Ca5Sr3 [I4/mmm, #139]
functional: SevenNet-l3i5 (machine-learned potential)
aggregate shear-wave velocity V_S: 1.749 km/s
elastic-constant Debye temperature T_D: 161.3 K

Mn8ZrHf3 [P3m1, #156]
functional: SevenNet-0 (machine-learned potential)
aggregate shear-wave velocity V_S: 1.589 km/s
elastic-constant Debye temperature T_D: 221.9 K

SnRbCsCl6 [F-43m, #216]
functional: DFT-PBE
aggregate shear-wave velocity V_S: 1.220 km/s
elastic-constant Debye temperature T_D: 126.2 K

MoSnO5 [Pmc21, #26]
functional: DFT-PBEsol
aggregate shear-wave velocity V_S: 1.646 km/s
elastic-constant Debye temperature T_D: 215.1 K

Y3La5O8H8 [P-4m2, #115]
functional: MACE-MPA-0 (machine-learned potential)
aggregate shear-wave velocity V_S: 3.267 km/s
elastic-constant Debye temperature T_D: 445.1 K

CoIrNi6Ge4Si4 [Pm]
functional: PET-OMat-S (machine-learned potential)
aggregate shear-wave velocity V_S: 2.829 km/s
elastic-constant Debye temperature T_D: 399.4 K

Bi3Tl2KS6 [C2/m, #12]
functional: MACE-MPA-0 (machine-learned potential)
aggregate shear-wave velocity V_S: 1.769 km/s
elastic-constant Debye temperature T_D: 193.4 K

VTiHf2O8 [P-1, #2]
functional: PET-OMat-S (machine-learned potential)
aggregate shear-wave velocity V_S: 3.810 km/s
elastic-constant Debye temperature T_D: 559.2 K

Al4Sb2AsBi [I-42m, #121]
functional: PET-OMAD-S (machine-learned potential)
aggregate shear-wave velocity V_S: 2.395 km/s
elastic-constant Debye temperature T_D: 261.2 K

Al2InScO6 [R3, #146]
functional: SevenNet-0+D3(BJ) (machine-learned potential)
aggregate shear-wave velocity V_S: 4.224 km/s
elastic-constant Debye temperature T_D: 648.7 K

Ag8NaK3S6 [Cm, #8]
functional: PET-OMAD-S (machine-learned potential)
aggregate shear-wave velocity V_S: 1.364 km/s
elastic-constant Debye temperature T_D: 164.7 K

Hg2KRb3O4 [Amm2, #38]
functional: MACE-MPA-0 (machine-learned potential)
aggregate shear-wave velocity V_S: 1.626 km/s
elastic-constant Debye temperature T_D: 184.9 K